gaseous Ge(allyl)Me3 was studied in PBE0-D3(BJ), where its total dipole moment equals 0.75 D, its energy of the highest-lying occupied molecular orbital equals -6.72 eV, its computed HOMO-LUMO separation equals 6.46 eV, its ZPE equals 473.0 kJ/mol, its S° at T = 298 K equals 446 J/(mol K) and its harmonic vibrational frequency of the most intense IR band equals 839 cm⁻¹.

Na_C in 4H-carborundum (space group P6_3mc) (Wyckoff site 2b, CN = 4 (Si), d_avg = 1.88 Å, elemental reservoirs) was studied in HSE06 hybrid DFT (remark: not checked against measurements), where its charge-state -1 formation energy (E_F at the VB maximum) equals 12.38 eV.

Within HISS + transition-state theory with r2SCAN prefactors, interstitial H in amorphous InGaZnO4 of low density (4.75 g/cm³) (168-atom sample no. 6) (remark: a learned potential made the glass; the activation energy is too high, to judge by measurements) is found to have an activation energy for defect diffusion (charge +1, 100–400 °C) of 1.59 eV and a log₁₀(D₀ / cm² s⁻¹) for charge state +1, 100–400 °C of -1.6.

Within PBEsol ΔSCF on r2SCAN+rVV10 geometries, a surface O atom (bonded to Si, and to Sn of the adsorbate; 0.4 Å below the adsorbate-free surface's top heavy atom) beside the adsorbed product of the step O-Sn(NMe2)3* + NH3 → O-Sn(NH2)(NMe2)2* + HNMe2 (earlier: Sn(NMe2)4 binds at O-H and loses NMe2 as HNMe2) on silanol-terminated SiO2 (α-cristobalite, (101) face) with 4.9 single ≡Si–OH sites per nm² (0.61 nm⁻² coverage) (remark: its lab check passed, but had no case like this; the product may have lower forms) is found to have an O 1s core-level binding energy (CLBE, from the surface's pre-adsorption vacuum level, aligned to one measured peak) of 536.88 eV and an O 1s chemical shift referenced to the substrate's own O 1s line of -1.06 eV.

The reaction MoF6 → MoF5* + F* on bare Ru(0001) (1.01 nm² cell) was studied in r2SCAN+rVV10, where its d_TS(Mo–F) of the bond cleaved in the reaction equals 2.20 Å, its lower bound on ν_imag of the transition state equals 60 cm⁻¹ and its zero-point energy difference between the transition state and the separated reactants equals -0.02 eV.

Within r2SCAN+rVV10, a surface Ru atom (bonded to H, 6 Al and 4 Ru, and to Si of the adsorbate; 0.1 Å above the adsorbate-free surface's top heavy atom; one of 2 alike) beside reacted trisilylamine (split into H4NSi3 (on Al and Ru) and 5 × H (on Ru)) on clean RuAl(110) (1.00 nm⁻² coverage) (remark: other products may be lower) is found to have an interatomic distance between bonded Ru and H atoms of 1.78 Å, a minimum bond distance r_min(Ru–Al) of 2.51 Å, a maximum Ru–Al bond length of 2.66 Å, a d_min(Ru–Ru) of 2.96 Å, a largest bond length d(Ru–Ru) of 3.11 Å and a bond length between surface Ru and adsorbate Si of 2.42 Å.

the gas-phase reaction [WCl5]2 → 2 WCl5 was studied in ωB97M(2)//PBE0-D3(BJ) (remark: not checked against measurements; a ground state's spin is unsure; spin-orbit coupling is treated only roughly), where its dissociation enthalpy at 298 K equals 87.2 kJ/mol.

Within r2SCAN with semicore states, an O atom (bonded to 1 In and 2 Ga at 1.84 to 2.21 Å) in amorphous In-Ga oxide (In:Ga = 1:5) (defect-free, quenched sample 2) (remark: such values missed their lab check; a learned potential made the glass) is found to have a nuclear quadrupole coupling constant C_Q of ¹⁷O of 5.50 MHz.

Pt migration by the vacancy mechanism in fcc Ir (space group Fm-3m) (path: the lowest for long-range travel, on Ir's site, paired with a vacancy of Ir) was studied in r2SCAN meta-GGA (remark: the same calculation in PBEsol missed its lab check), where its migration volume ΔV_m = ∂E_m/∂P equals 3.6 Å³, its rate of change of the diffusion barrier with equibiaxial tensile strain in the (111) plane, lowest value over orientations equals -165 meV/%, its biaxial strain sensitivity of the activation energy for migration, (111) plane, tension positive, signed maximum over orientations equals -88 meV/%, its minimum strain derivative of the migration barrier over orientations, uniaxial stress along [100] (tensile strain positive) equals -193 meV/% and its highest change in migration barrier per unit tensile strain over all orientations, uniaxial stress along [100] equals 44 meV/%.

Within HSE06 ΔSCF on r2SCAN+rVV10 geometries, a Si atom (in C3H9Si; bonded to 3 C, and to O of the surface) of reacted SiMe3Cl (split into C3H9Si (on O) and Cl (on Hf)) on bare (001) surface of monoclinic HfO2 (0.95 nm⁻² coverage) (remark: not checked against measurements; the surface is metastable, as it has a lower form; other products may be lower) is found to have a Si 2p3/2 XPS chemical shift vs. Si bonded to 3 C and one Cl in gas-phase TMCS of -0.74 eV.

Within rev-vdW-DF2, the reaction SiHCl3* → SiHCl2* + Cl* on W(110) (remark: this method missed its lab check; it probably has a faster way to split; the saddle is mainly another motion than the bond's breaking) is found to have a forward activation barrier from the adsorbed reactant of 0.06 eV and an E_TS − E(gas-phase reactant) of -0.50 eV.

W_i in elemental silicon-I (charge +1, spin 1/2, about C3v symmetry, nucleus: Si with 4 Si at 2.34 to 2.35 Å, 4.84 Å from the atom with the most spin) was studied in HSE06 hybrid DFT (remark: sensitive to the k-mesh; rough, as it's sensitive to the k-mesh; the isotropic part lacks core polarization), where its isotropic hyperfine interaction with the ²⁹Si nucleus equals -46.5 MHz and its anisotropic HF interaction constant b for ²⁹Si (defined by A∥ = a + 2b) equals -8.56 MHz.

Within PBEsol on HSE06 geometries, La on Zr's site in monoclinic ZrO2 (space group P21/c) (charge +2, spin 3/2, about C1 symmetry, nucleus: O with 2 Zr at 2.06 to 2.24 Å, 1 O at 2.31 Å and 1 La at 2.37 Å, 6.0 Å from the atom with the most spin, mean of 2 alike) (remark: a lower, rearranged state exists) is found to have an isotropic hyperfine parameter a for ¹⁷O of -12.4 MHz, a uniaxial hyperfine constant b of the oxygen-17 nucleus (A∥ = a + 2b) of -21.8 MHz, a nuclear quadrupole coupling constant of ¹⁷O of -6.63 MHz and a spin-up minus spin-down electron count in the atom's Voronoi cell of 0.422 electrons.

gaseous Te(OH) (name: hydroxotellurium) was studied in PBE0-D3(BJ)//ωB97X-D3(BJ) (remark: not checked against measurements), where its VIE equals 8.66 eV, its adiabatic ionization energy equals 8.58 eV, its vertical electron affinity (VEA) equals 1.61 eV, its EA (adiabatic) equals 1.75 eV and its first VDE of the corresponding monoanion equals 1.81 eV.

Within ωB97M-V without VV10//ωB97X-D3(BJ), gaseous SH (name: sulfanyl radical) is found to have a total dipole moment of 0.75 D.

the gas-phase reaction CH3C(O)OH + Si(CH3)(OSiH3)3 → CH4 + Si(OSiH3)3(OC(O)(CH3)) (second reactant: a molecular model of a methyl; surface modeled: a low-k organosilicate) was studied in ωB97X-D3(BJ), where its internuclear separation of the reacting H–O bond in the first reactant equals 0.97 Å, its Mayer's bond order for the reacting hydrogen-oxygen bond in the first-listed reactant equals 0.95, its d(Si–C) of the reacting bond in the second reactant equals 1.84 Å, its BO_Mayer(Si–C) of the reacting bond in reactant 2 equals 1.22 and its Hirshfeld charge q(Si) at the reaction centre of the second reactant equals 0.57 e.

the reaction 1/2 [RhCl3]2(g) + 3/2 HCOOH(g) → Rh(s) + 3/2 CO2(g) + 3 HCl(g) was studied in RPBE//rev-vdW-DF2 (remark: this method missed its lab check, putting depositions too far uphill), where its electronic contribution to the reaction energy equals -1.77 eV, its Gibbs free energy of reaction at 200 °C and 1 bar partial pressure of each gas equals -3.45 eV, its Gibbs free energy of reaction at 300 °C and 1 bar partial pressure of each gas equals -3.74 eV and its Gibbs free energy of reaction at 400 °C and 1 bar partial pressure of each gas equals -4.03 eV.

the transition state of the gas-phase reaction Ru(chd)(CO)2 + Si(OOH)(OSiH3)3 → RuH(OOSi(OSiH3)3)(chd)(CO)2 (singlet path; second reactant: a molecular model of a hydroperoxide; surface modeled: silica; chd: 1,3-cyclohexadiene) was studied in ωB97X-D3(BJ), where its absolute value of the imaginary frequency equals 1192 cm⁻¹ and its Σq_Hirshfeld (atoms of reactant 1) equals 0.29 e.

Within rev-vdW-DF2//r2SCAN+rVV10, the etch step *In + *PH + HF(g) + HF(g) → *In-F + *PH-H + HF(g) (HF splitting its H-F bond over In and PH, with a second HF as the proton's relay) on InP(100)-(2×2), ending in P dimers with one H each (surface area of 1.39 nm² per cell) (remark: not checked against measurements) is found to have an activation barrier relative to the adsorbed state of 0.74 eV, an E_TS − E_separated reactants of -0.18 eV and an E_TS − E_intermediate for the reverse step of 0.84 eV.

Within ωB97M-V//r2SCAN+rVV10, Co(CO)3(NO) adsorbed on amorphous Si3N4, surface groups: 4.3 NH2/nm² + 4.3 NH/nm² (A = 1.16 nm² per cell) (remark: not checked against measurements; its electronic state is in doubt; one patch of a glass that a learned potential made; the reference surface relaxed to a lower form; the slab has a lower form) is found to have an adsorption energy of the intact molecule, negative when bound of -0.59 eV.

gaseous ZnEt(nPr) (name: ethyl(propyl)zinc) was studied in CCSD(T)//ωB97X-D3(BJ) (remark: not checked against measurements), where its adiabatic ionization energy equals 8.15 eV.

The (C_N + Vac_N) complex in wurtzite aluminium nitride (charge -1, spin 1/2, about Cs symmetry, nucleus: Al with 3 N at 1.90 to 1.95 Å, with the most spin, mean of 2 alike) was studied in r2SCAN on HSE06 geometries (remark: the isotropic part lacks core polarization), where its isotropic component of the aluminum-27 hyperfine interaction equals 166 MHz and its ²⁷Al anisotropic hyperfine constant b (A∥ = a + 2b) equals 16.1 MHz.

Within optB88-vdW//rev-vdW-DF2, CH2NH2(ads) → CH2(ads) + NH2(ads) on NbSi2(10-12) with Si termination (remark: the same calculation in rev-vdW-DF2 missed its lab check) is found to have a forward activation barrier from the adsorbed reactant of 1.30 eV.

Within r2SCAN meta-GGA, the Σ5 (310)[001] symmetric tilt grain boundary in fcc Cu (pulled along its normal at 0 K with the lateral lattice held, 40-site bicrystal 3.6 Å across at its narrowest with boundaries 12 Å apart, 450 eV cutoff, strain counted from the clean bicrystal's length) (remark: not fully relaxed) is found to have a largest void radius r_void to the nearest atomic center at ε = 18% of 2.5 Å and a largest lateral slip between neighbouring atoms (at 18% strain) of 1.2 Å.

Within HSE06 + Boltzmann transport with a constant mean free path, CaPtGe (space group Pnma) (r2SCAN structure, axes b < a < c) (remark: not checked against measurements) is found to have a Δρ_⊥/ρ_0 (orbital, averaged over three axes, Bλ = 100 T·nm) of 2.1 %, a Δρ_⊥/ρ_0 (orbital, averaged over three axes, Bλ = 1000 T·nm) of 35 %, an orbital contribution to the longitudinal magnetoresistance at Bλ = 100 T nm, averaged over x, y and z of 0.80 % and an orbital contribution to the longitudinal magnetoresistance at Bλ = 1000 T nm, averaged over x, y and z of 16 %.

Within r2SCAN+rVV10, an ordinary C–C bond in the vicinity of the interface of SiO2 with the polar surfaces of 4H-SiC (model 4) (1.1 Å into the 4H-SiC from interface 1, the Si face, (0001), of 4H-SiC against SiO2, total charge 0, reaction: C-C + H2O → C-OH + H-C) (remark: one path at one site in one model; not checked against measurements) is found to have a barrier for the forward reaction of 3.36 eV, a reverse barrier of 1.68 eV and a reaction energy ΔE_r (E_FS − E_IS) of 1.68 eV.

Within B2GP-PLYP-D3(BJ)//ωB97X-D3(BJ), the gas-phase dissociative electron attachment e⁻ + BOF2 → BF2 + O⁻ (remark: not checked against measurements) is found to have a thermodynamic threshold energy at 0 K of 4.23 eV.

aluminum- and titanium-doped Pca2_1 HfO2 with the two dopants on 6.25% and 3.12% of the cation sites respectively and 1.56% of the O sites vacant for charge compensation (all stresses relaxed to zero, one SQS model Hf29Al2TiO63, homogeneous (not domain-wall) switching with polar and spacer layers swapped) was studied in r2SCAN+rVV10 (remark: not checked against measurements), where its energy barrier to polarisation reversal, ΔE_b equals 66.5 meV per formula unit, its reaction energy of polarization switching, E_final − E_initial, without dopant rearrangement equals 19.8 meV per formula unit and its switched charge density along c divided by two (P_s) equals 43.5 μC/cm2.

Within ωB97X-D3(BJ), the gas-phase protolysis Cu(iPr-amd) + HCl → CuCl + HiPr-amd (HiPr-amd: N,N'-diisopropylacetamidine, iPr-amd: N,N'-diisopropylacetamidinate) is found to have an internuclear separation of the reacting Cu–N bond in the first reactant of 2.02 Å, a Mayer's bond order for the reacting copper-nitrogen bond in the first-listed reactant of 0.97, a q(Cu) (Hirshfeld, reactant 1) of 0.36 e, a d(H–Cl) of the reacting bond in the second reactant of 1.28 Å and a BO_Mayer(H–Cl) of the reacting bond in reactant 2 of 0.99.

Within CCSD(T)//PBE0-D3(BJ), the gas-phase reaction [Sc(SH)3]2 → 2 Sc(SH)3 (remark: not checked against measurements) is found to have a dissociation enthalpy at 298 K of 242.5 kJ/mol.

the Σ19 (331)[1-10] symmetric tilt grain boundary in rock-salt ZrN was studied in r2SCAN meta-GGA (remark: not checked against measurements), where its grain boundary energy equals 2.195 J/m^2 and its area-normalized excess volume equals 0.62 Å.

Within ωB97M-V//ωB97X-D3(BJ), the gas-phase reaction HfI4 + SiF(OSiH3)3 → HfFI3 + SiI(OSiH3)3 (second reactant: a molecular model of a fluoride; surface modeled: silica) (remark: not checked against measurements) is found to have an enthalpy change of the reaction at 298 K of 31.9 kJ/mol, a reaction free energy ΔG at 100 °C and 1 bar of 22.8 kJ/mol, a reaction free energy ΔG at 200 °C and 1 bar of 19.9 kJ/mol, a reaction free energy ΔG at 300 °C and 1 bar of 17.0 kJ/mol and a reaction free energy ΔG at 400 °C and 1 bar of 14.0 kJ/mol.